Calculated properties

When an In atom (with a share of the trapped electrons; neighbours O at 2.12, 2.14 and 2.16 Å; H at 2.11 Å; nearest metal In at 2.83 Å; 2.11 Å from the defect) at an O vacancy holding one H (charge -1; as H on metal; the missing O was bonded to 2 In and 1 Ga; nearest metals Ga at 1.7 Å, In at 2.3 Å, In at 2.4 Å, Ga at 3.1 Å and In at 3.2 Å) in amorphous indium gallium oxide with an atomic In:Ga ratio of 1:1 is calculated with r2SCAN (remark: such values missed their lab check, which had only other elements; a learned potential made the glass; metals trap two of the electrons, and in HSE06 such forms are almost never as stable as charge +1; the sign means little, as η is near 1), the quadrupole coupling constant C_Q of ¹¹⁵In is 271 MHz and the electric field gradient asymmetry parameter is 0.97.

When the gas-phase reaction Si(CH3)3(N(CH3)2) + cyclo[CH2SiH2CH2SiH2] → Si(CH3)3(CH2SiH2CH2SiH2N(CH3)2) (second reactant: a molecular model of a carbosilane ring of two Si; surface modeled: a low-k organosilicate) is calculated with PBE0-D3(BJ)//ωB97X-D3(BJ) (remark: not checked against measurements), the Δ_rH(298 K) is -94.0 kJ mol⁻¹.

When an In atom (with a share of the trapped electrons; neighbours O at 2.16, 2.23 and 2.25 Å; nearest metal Zn at 2.83 Å; 2.78 Å from the defect) at interstitial H (charge -1; as a hydroxyl; nearest metals Zn at 2.4 Å, Ga at 2.5 Å, Zn at 2.6 Å, In at 2.8 Å and In at 3.0 Å) in a-In–Ga–Zn–O with cation ratio In:Ga:Zn = 5:1:6 is calculated with r2SCAN (remark: such values missed their lab check, which had only other elements; a learned potential made the glass; it may ionize in a larger cell; metals trap two of the electrons, and in HSE06 such forms are almost never as stable as charge +1), the quadrupole coupling constant C_Q of ¹¹⁵In is -262 MHz and the electric field gradient asymmetry parameter is 0.76.

We ran r²SCAN on HSE06 geometries on the point defect Ni_{Zn} in zincite (zinc(II) oxide) (charge +1, spin 3/2, about C3v symmetry, nucleus: O with 4 Zn at 1.96 to 1.98 Å, 4.94 Å from the atom with the most spin, mean of 3 alike) and found that its ¹⁷O quadrupolar coupling constant C_Q is -0.35 MHz and its spin density integrated over the atom's Voronoi cell is 0.006 electrons.

We ran r²SCAN+rVV10//rev-vdW-DF2 on the reaction TiH(N(CH3)2)2Cl* + H* → Ti(N(CH3)2)2Cl* + H2* on Al-terminated Al3Ti(110) (remark: this method puts whole depositions too far uphill) and found that its Δ_rE for separately adsorbed species is 0.61 eV.

We ran r²SCAN+rVV10 on Ba-doped polar orthorhombic HfO₂ (Pca2₁) with Ba on 6.25% of cation sites and charge-compensating vacancies on 3.12% of O sites (one Hf₃₀Ba₂O₆₂ quasi-random supercell as a single-domain (001) film, equibiaxial strain of 0%, Voigt axes set with 1 on the long axis and 3 on the polarization vector counted from the fluorite structure) (remark: not checked against measurements) and found that its elastic stiffness constant C44 is 92 GPa, its elastic stiffness constant C55 is 84 GPa and its elastic stiffness constant C66 is 112 GPa.

We ran PBEsol + Landauer transport on Si at the symmetric tilt GB in hcp Ru with boundary plane (11-24) and tilt axis [1-100] (interstitial dopant, areal concentration 3.1×10¹⁸ m⁻²) (remark: the same calculation in r2SCAN missed its lab check on pure metals' clean boundaries; may not be converged) and found that its impurity-induced excess boundary resistance (resistance × area) is -0.092 fΩ m², its Sharvin-corrected specific resistance is 0.649 fΩ m², its electron reflection coefficient R (mean) is 53.2 % and its Landauer conductance divided by cross-sectional area is 0.8194 ×10¹⁵ S/m².

We ran r2SCAN on the Σ13 (001) twist grain boundary in fcc Rh (remark: this method missed its lab check) and found that its grain-boundary energy γ_GB is 1.195 J/m2 and its V_exc per unit area is 0.24 angstrom.

We ran ωB97X-D3(BJ) on gaseous SeOF2 (name: difluorooxoselenium) and found that its internuclear separation R(Se–O) is 1.573 angstrom, its centre-to-ligand Se–F distance is 1.731 angstrom, its F–Se–F valence angle is 92 ° and its ∠F–Se–O is 104 °.

We ran r²SCAN+rVV10 on AlN in the flat-layer P6_3/mmc-type hexagonal structure (planarity imposed), 41.7% of cation sites occupied by Sc (lattice-matched in plane to wurtzite (0001), biaxially strained by 0%, one SQS supercell (Al₂₈Sc₂₀N₄₈)) and found that its effective number of nearest neighbors of Al is 3.7, its mean bond distance of Al to its bonded neighbours is 1.880 angstrom, its effective number of nearest neighbors of Sc is 4.4, its mean bond distance of Sc to its bonded neighbours is 2.052 angstrom, its effective number of nearest neighbors of N is 3.8 and its mean bond distance of N to its bonded neighbours is 1.940 angstrom.

We ran HSE06 on r²SCAN geometries on an In atom (bonded to 6 O at 2.05 to 2.44 Å) in amorphous indium gallium oxide with an atomic In:Ga ratio of 3:1 (undefected host, quenched structure no. 1) (remark: such values missed their lab check, which had only other elements; a learned potential made the glass) and found that its quadrupole coupling constant C_Q of ¹¹⁵In is -308 MHz.

When an O atom (bonded to 2 In, 1 Ga and 1 Zn at 1.93 to 2.16 Å) (the lower in coupling of 2 such) in a-In–Ga–Zn–O with cation ratio In:Ga:Zn = 2:1:1 (undefected host, quenched structure no. 2) is calculated with LAK on r²SCAN geometries (remark: such values missed their lab check; a learned potential made the glass), the ¹⁷O quadrupolar coupling constant C_Q is -2.22 MHz.

We ran LAK on r²SCAN geometries on an O atom (bonded to 1 In, 1 Ga and 1 Zn at 1.80 to 2.02 Å) in amorphous InGaZnO4 (cooled at 3 K/ps) (defect-free, quenched sample 5) (remark: such values missed their lab check; a learned potential made the glass) and found that its ¹⁷O quadrupolar coupling constant C_Q is 5.06 MHz.

When an undercoordinated Si site (three C neighbors, one dangling bond) to which F has been added near the boundary between SiO₂ and 4H-SiC(11-20) (0.8 Å into the 4H-SiC from interface 1) is calculated with HISS (remark: one site in one model; shallow levels aren't counted; a lower structure may be missing), the stable charge state q at E_F = E_V (4H-SiC) is 2 e and the equilibrium defect charge with E_F aligned to the bottom of the conduction band of 4H-SiC is 0.00 e.

When hydrolysis of the Si–Si bond in the SiGe cluster model Si(GeH₃)₂(OH)-SiH₃ in aqueous solution (3 additional explicit water molecules, pure water, direct pathway without an adduct) is calculated with PBE0-D3(BJ)/SMD//B3LYP-D4 (remark: this method missed its lab check), the ΔG_RC relative to isolated reactants (T = 25 °C) is 7.9 kJ mol⁻¹, the Gibbs free energy of TS1 (Si–O formation, Si–Si cleavage and H transfer) relative to the separated reactants at 25 °C is 104.7 kJ mol⁻¹, the Gibbs energy with respect to the infinitely separated reactants of the intermediate with the bond cleaved and a new group attached to the centre at 25 °C is 92.2 kJ mol⁻¹, the free energy of the hydrogen-transfer transition state TS2 with respect to the isolated reactants at 25 °C is 93.2 kJ mol⁻¹ and the free energy of the product complex with respect to the isolated reactants at 25 °C is -54.9 kJ mol⁻¹.

We ran RPBE//rev-vdW-DF2 on SiH₂N(C(CH₃)(NCH(CH₃)₂))(CH(CH₃)₂)(ads) on Si-term. CoSi₂(111) (remark: the same calculation in rev-vdW-DF2 missed its lab check) and found that its formation energy ΔE_f with respect to gaseous CH₄, NH₃, SiH₄ and H₂ is 7.95 eV.

When an O atom (neighbours Ga at 1.87 Å (which has 4 O), In at 2.17 Å (5 O), In at 2.21 Å (6 O); 2.96 Å from the defect) at an O vacancy (charge 0; the missing O was bonded to 1 In, 1 Ga and 2 Zn; nearest metals Ga at 1.7 Å, Zn at 1.8 Å, Zn at 1.9 Å, In at 2.6 Å and Ga at 3.3 Å) in a-In–Ga–Zn–O with cation ratio In:Ga:Zn = 3:1:2 is calculated with LAK on r²SCAN geometries (remark: such values missed their lab check; a learned potential made the glass), the ¹⁷O quadrupolar coupling constant C_Q is 3.61 MHz and the electric field gradient asymmetry parameter is 0.39.

We ran PBEsol (partly with r²SCAN force constants) + T-matrix and Boltzmann transport on the point defect W_{Ga} in monoclinic gallia (defect of charge +3 on the octahedral gallium site, ignoring scattering by free electrons and holes, mean over crystal directions) (remark: the same calculation in r2SCAN missed its lab check on dopants that give free carriers; the defect's scattering is probably a little low; the change in the bonds probably reaches beyond the atoms calculated) and found that its lattice heat conductivity for 1 × 10¹⁷ defects per cubic centimetre at 300 K is 16.9 W/m·K, its lattice component of the thermal conductivity at 300 K with 1 × 10¹⁸ defects per cm³ is 16.8 W/m·K, its lattice thermal conductivity at 300 K for a defect concentration of 1 × 10¹⁹ cm⁻³ is 15.3 W/m·K, its lattice thermal conductivity (LTC) with 1 × 10^20 defects/cm^3 at T = 300 K is 9.98 W/m·K and its phononic thermal conductivity at 300 K with 1 × 10²¹ defects per cubic centimetre is 4.34 W/m·K.

When a free-standing (-101) film of 16 cation layers cut from monoclinic (P21/c) HfO2 (bare) is calculated with r²SCAN on r²SCAN+rVV10 geometries (remark: not checked against measurements), the specific surface energy (mean of both faces) is 1.61 J/m2, the relative energy with the bulk monoclinic (P21/c) phase set to zero is 218.3 meV per cation and the absolute value of the vacuum-level discontinuity across the film is 0.00 eV.

We ran HSE06 ΔSCF on r²SCAN+rVV10 geometries on a C atom (in a molecule with no bond to the surface; bonded to 3 H and C) of intact adsorbed SiMe3(OEt) on amorphous SiO₂ surface with OH at an areal density of 4.1 nm⁻² (at a coverage of 0.69/nm²) (remark: not checked against measurements; one small patch, and a learned potential made the glass; the surface is metastable, as it has a lower form) and found that its core-level C 1s binding-energy shift (relative to C bonded to 3 H and C in gaseous SiMe3(OEt)) is -0.21 eV.

When the MoBr(CO)₄ + Br⁻ channel of DEA to gaseous MoBr₂(CO)₄ is calculated with B2GP-PLYP-D3(BJ)//ωB97X-D3(BJ) (remark: not checked against measurements), the E_th (thermochemical, 0 K) is -0.76 eV.

We ran PW6B95-D3(BJ)//ωB97X-D3(BJ) on the AlCl₂ + SiH₃Cl abstraction channel of the gas-phase AlCl₃ + SiH₃ reaction and found that its Δ_rH(298 K) is 21.7 kJ mol⁻¹.

When the reaction Hf(NEtMe)4 → C12H31HfN4* + H* (by C-H scission; Hf(NEtMe)4 = tetrakis(ethylmethylamido)hafnium) at a full inhibitor layer of ethanol (bound by EtOH → C2H5O* + ½ H2; 4.7 per nm²), less one molecule per cell, on bare Cu(111) (1.48 nm² cell, gas at 10 Pa) is calculated with transition-state theory on rev-vdW-DF2//r²SCAN+rVV10 (remark: not checked against measurements; with estimated vibrations), the activation energy for reaction out of the adsorbed state from the Arrhenius equation at 250 °C is 1.16 eV, the log10 of the rate constant from the adsorbed state in s⁻¹ at 250 °C is 1.2 and the log10 of the reactive sticking coefficient at 250 °C is -12.4.

When the gas-phase dissociative electron attachment e⁻ + PMe2(OSiMe3) → PMe(OSiMe3)⁻ + CH3 is calculated with B2GP-PLYP-D3(BJ)//ωB97X-D3(BJ) (remark: not checked against measurements), the E_th (thermochemical, 0 K) is 2.45 eV.